Calculated properties

ML WS2/ML Ga2S3 vdW heterostructure (Ga2S3 in the polar α-In2Se3 phase), 2×2 on √3×√3 cells, rotated by 30°, the polar layer strained to fit, the polar layer's dipole away from WS2, which lies on its sixfold side by rev-vdW-DF2 with spin-orbit coupling (remark: not checked against measurements) → VBO (WS2 − polar layer) 1.273 eV, WS2 VBM with respect to the vacuum level below the polar layer -4.396 eV, conduction-band offset (CBO) of WS2 with respect to the polar layer 1.260 eV, conduction band minimum of WS2 relative to the vacuum level below the polar layer -2.779 eV
pseudomorphically strained In0.5Ga0.5P layer on GaAs(001), interface 2 by HISS (remark: the alloy is an ordered stand-in; the same calculation in HSE06 missed its lab check) → valence band offset (VBM of GaAs less that of In0.5Ga0.5P) 0.39 eV
a stack of amorphous HfO2 on amorphous In3GaZn2O8, interface 1 by HSE (remark: one small model of the interface; this method missed its lab check) → hole barrier from the VBM of amorphous In3GaZn2O8 to the VBM of amorphous HfO2 (valence band offset) 0.42 eV, CBO, CBM of a-HfO2 minus CBM of a-In3GaZn2O8 2.88 eV
HfO2/SiO2/Si(001) stack, interface 1, the upper (001) face of Si against SiO2 by TASK (remark: one small model of the interface; the same calculation in HSE06 missed its lab check) → VBM difference, Si minus amorphous SiO2 3.73 eV, height of the amorphous SiO2 conduction band edge above that of Si 3.76 eV
monolayer WSe2 on a polar monolayer of α-In2Se3-type Ga2Se3, 2×2 on √3×√3 cells, rotated by 30°, the polar layer strained to fit, the polar layer's dipole away from WSe2, which lies on its sixfold side by rev-vdW-DF2 with spin-orbit coupling (remark: not checked against measurements; rough, as the gap is nearly or fully closed) → VBO (WSe2 − polar layer) 0.946 eV, WSe2 VBM with respect to the vacuum level below the polar layer -4.146 eV, conduction-band offset (CBO) of WSe2 with respect to the polar layer 1.236 eV, conduction band minimum of WSe2 relative to the vacuum level below the polar layer -2.826 eV
a stack of GeO2 on Ge(110), interface 1 by TASK (remark: one small model of the interface; the same calculation in HSE06 missed its lab check) → VBM difference, Ge minus amorphous GeO2 2.75 eV, height of the amorphous GeO2 conduction band edge above that of Ge 1.75 eV
stack of Al2O3 on cation-terminated In0.5Ga0.5As(001), interface 2, the lower cation-terminated (001) face of In0.5Ga0.5As against Al2O3 by HISS (remark: one small model of the interface; the alloy is an ordered stand-in; the same calculation in HSE06 missed its lab check) → ΔE_v (In0.5Ga0.5As VBM − a-Al2O3 VBM) 2.41 eV, E_CBM(a-Al2O3) − E_CBM(In0.5Ga0.5As) 3.25 eV
stack of monoclinic HfO2(001) on amorphous SiO2, interface 2 by TASK (remark: one small model of the interface; the same calculation in HSE06 missed its lab check) → valence band offset (VBM of monoclinic HfO2 less that of amorphous SiO2) 0.54 eV, conduction band offset (CBM of amorphous SiO2 less that of monoclinic HfO2) 2.44 eV
a stack of pseudomorphic In0.5Ga0.5As on InP(001), interface 2 by HISS (remark: the alloy is an ordered stand-in; the same calculation in HSE06 missed its lab check) → valence band offset (VBM of In0.5Ga0.5As less that of InP) 0.50 eV
monolayer MoS2 on a polar monolayer of CuInP2Se6, 2×2 on 1×1 cells, the polar layer strained to fit, the polar layer's dipole away from MoS2, which lies on its side without the Cu by optB86b-vdW (remark: not checked against measurements) → VBO (MoS2 − polar layer) -0.305 eV, MoS2 VBM with respect to the vacuum level below the polar layer -5.668 eV, conduction-band offset (CBO) of MoS2 with respect to the polar layer 0.394 eV, conduction band minimum of MoS2 relative to the vacuum level below the polar layer -3.929 eV
a stack of pseudomorphic Si0.5Ge0.5 on Si(001), interface 1 by HISS (remark: the same calculation in HSE06 missed its lab check) → valence band offset (VBM of Si0.5Ge0.5 less that of Si) 0.55 eV
ZrO2/SiO2/Si(001) stack, interface 4, the lower (001) face of Si against SiO2 by HISS (remark: one small model of the interface; the same calculation in HSE06 missed its lab check) → VBM difference, Si minus amorphous SiO2 4.28 eV, height of the amorphous SiO2 conduction band edge above that of Si 2.85 eV
stack of nitrided SiO2 on Si0.75Ge0.25(110) strained to Si, interface 1 by TASK (remark: one small model of the interface; the same calculation in HSE06 missed its lab check) → ΔE_v (Si0.75Ge0.25 VBM − a-SiO2 VBM) 3.55 eV, E_CBM(a-SiO2) − E_CBM(Si0.75Ge0.25) 4.13 eV
ML MoSe2/ML Ga2Se3 vdW heterostructure (Ga2Se3 in the polar α-In2Se3 phase), 2×2 on √3×√3 cells, rotated by 30°, the polar layer strained to fit, the polar layer's dipole away from MoSe2, which lies on its sixfold side by HSE06 on r2SCAN+rVV10 geometries (remark: not checked against measurements) → VBO (MoSe2 − polar layer) 0.950 eV, MoSe2 VBM with respect to the vacuum level below the polar layer -4.471 eV, conduction-band offset (CBO) of MoSe2 with respect to the polar layer 1.020 eV, conduction band minimum of MoSe2 relative to the vacuum level below the polar layer -2.542 eV
stack of Al2SiO5 on GaN(0001), interface 1, the Ga face, (0001), of GaN against Al2SiO5 by HSE (remark: one small model of the interface; this method missed its lab check) → ΔE_v (GaN VBM − a-Al2SiO5 VBM) 0.78 eV, E_CBM(a-Al2SiO5) − E_CBM(GaN) 1.72 eV
stack of amorphous Al2O3 on ZnO(11-20), interface 1 by r²SCAN (remark: one small model of the interface; the same calculation in HSE06 missed its lab check) → ΔE_v (ZnO VBM − a-Al2O3 VBM) -0.16 eV, E_CBM(a-Al2O3) − E_CBM(ZnO) 3.30 eV
ML ZrSe2/ML Ga2Se3 vdW heterostructure (Ga2Se3 in the polar α-In2Se3 phase), 1×1 on 1×1 cells, the polar layer strained to fit, the polar layer's dipole away from ZrSe2, which lies on its sixfold side by rev-vdW-DF2 (remark: not checked against measurements) → VBO (ZrSe2 − polar layer) 0.328 eV, ZrSe2 VBM with respect to the vacuum level below the polar layer -4.647 eV, conduction-band offset (CBO) of ZrSe2 with respect to the polar layer -0.334 eV, conduction band minimum of ZrSe2 relative to the vacuum level below the polar layer -4.274 eV
pseudomorphically strained In0.5Al0.5As layer on In0.5Ga0.5As(001), interface 1 by HSE (remark: the alloy is an ordered stand-in; this method missed its lab check) → valence band offset (VBM of In0.5Ga0.5As less that of In0.5Al0.5As) 0.22 eV
amorphous Al2O3/amorphous InGaZn4O7 heterostructure, interface 1 by HSE (remark: one small model of the interface; this method missed its lab check) → hole barrier from the VBM of amorphous InGaZn4O7 to the VBM of amorphous Al2O3 (valence band offset) -0.15 eV, CBO, CBM of a-Al2O3 minus CBM of a-InGaZn4O7 3.11 eV
stack of amorphous Al2O3 on bixbyite In2O3(001), interface 1 by HISS (remark: one small model of the interface; the same calculation in HSE06 missed its lab check) → valence band offset (VBM of bixbyite In2O3 less that of amorphous Al2O3) 0.26 eV, conduction band offset (CBM of amorphous Al2O3 less that of bixbyite In2O3) 2.70 eV
stack of Al2O3 on Ga-terminated GaAs(001), interface 1, the upper cation-terminated (001) face of GaAs against Al2O3 by HSE (remark: one small model of the interface; this method missed its lab check) → ΔE_v (GaAs VBM − a-Al2O3 VBM) 2.76 eV, E_CBM(a-Al2O3) − E_CBM(GaAs) 1.43 eV
a stack of amorphous HfO2 on monolayer MoS2, interface 2 by r2SCAN+rVV10 (remark: one small model of the interface; the same calculation in HSE06 missed its lab check) → valence band offset (VBM of monolayer MoS2 less that of amorphous HfO2) 0.51 eV, conduction band offset (CBM of amorphous HfO2 less that of monolayer MoS2) 2.18 eV
stack of SiO2 on Si3N4 (model 2), interface 2 by HSE (remark: one small model of the interface; this method missed its lab check) → hole barrier from the VBM of amorphous Si3N4 to the VBM of amorphous SiO2 (valence band offset) 2.62 eV, CBO, CBM of a-SiO2 minus CBM of a-Si3N4 0.41 eV
monolayer MoS2 on a polar monolayer of α-In2Se3-type Ga2S3, 2×2 on √3×√3 cells, rotated by 30°, the polar layer strained to fit, the polar layer's dipole away from MoS2, which lies on its sixfold side by rev-vdW-DF2 with spin-orbit coupling (remark: not checked against measurements) → VBO (MoS2 − polar layer) 0.951 eV, MoS2 VBM with respect to the vacuum level below the polar layer -4.700 eV
stack of amorphous Al2O3 on β-Ga2O3(-201), interface 2 by HISS (remark: one small model of the interface; the same calculation in HSE06 missed its lab check) → valence band offset (VBM of β-Ga2O3 less that of amorphous Al2O3) -0.75 eV, conduction band offset (CBM of amorphous Al2O3 less that of β-Ga2O3) 1.91 eV
bilayer heterojunction with a BN top layer and a polar CuInP2Se6 bottom layer, √7×√7 on 1×1 cells, rotated by 19°, the polar layer strained to fit, the polar layer's dipole towards BN, which lies on its side with the Cu by r2SCAN+rVV10 (remark: not checked against measurements) → VBO (BN − polar layer) -0.394 eV, BN VBM with respect to the vacuum level below the polar layer -6.592 eV, conduction-band offset (CBO) of BN with respect to the polar layer 3.730 eV, conduction band minimum of BN relative to the vacuum level below the polar layer -1.301 eV
ML SnS2/ML Ga2S3 vdW heterostructure (Ga2S3 in the polar α-In2Se3 phase), 1×1 on 1×1 cells, the polar layer strained to fit, the polar layer's dipole away from SnS2, which lies on its sixfold side by HSE06 on r2SCAN+rVV10 geometries (remark: not checked against measurements) → VBO (SnS2 − polar layer) 0.214 eV, SnS2 VBM with respect to the vacuum level below the polar layer -5.805 eV, conduction-band offset (CBO) of SnS2 with respect to the polar layer 0.061 eV, conduction band minimum of SnS2 relative to the vacuum level below the polar layer -3.333 eV
a stack of Al2O3 on 4H-SiC(0001), interface 2, the C face, (000-1), of 4H-SiC against Al2O3 by HISS (remark: one small model of the interface; the same calculation in HSE06 missed its lab check) → valence band offset (VBM of 4H-SiC less that of amorphous Al2O3) 2.78 eV, conduction band offset (CBM of amorphous Al2O3 less that of 4H-SiC) 0.06 eV
stack of HfO2/SiO2 on Si0.5Ge0.5(001) strained to Si, interface 3, the second interface of SiO2 with HfO2 by HISS (remark: one small model of the interface; the alloy is an ordered stand-in; the same calculation in HSE06 missed its lab check) → hole barrier from the VBM of amorphous SiO2 to the VBM of amorphous HfO2 (valence band offset) -0.75 eV, CBO, CBM of a-HfO2 minus CBM of a-SiO2 -1.44 eV
Si(001) substrate with a HfO2 overlayer, interface 2, the lower (001) face of Si against HfO2 by TASK (remark: one small model of the interface; the same calculation in HSE06 missed its lab check) → VBM difference, Si minus amorphous HfO2 2.61 eV, height of the amorphous HfO2 conduction band edge above that of Si 1.70 eV
bilayer heterojunction with a HfS2 top layer and a polar CuInP2S6 bottom layer, √3×√3 on 1×1 cells, rotated by 30°, the polar layer strained to fit, the polar layer's dipole away from HfS2, which lies on its side without the Cu by optB86b-vdW (remark: not checked against measurements) → VBO (HfS2 − polar layer) 0.059 eV, HfS2 VBM with respect to the vacuum level below the polar layer -6.026 eV, conduction-band offset (CBO) of HfS2 with respect to the polar layer -0.174 eV, conduction band minimum of HfS2 relative to the vacuum level below the polar layer -4.853 eV
a stack of pseudomorphic Si0.75Ge0.25 on Si(001), interface 1 by r²SCAN (remark: the same calculation in HSE06 missed its lab check) → valence band offset (VBM of Si0.75Ge0.25 less that of Si) 0.24 eV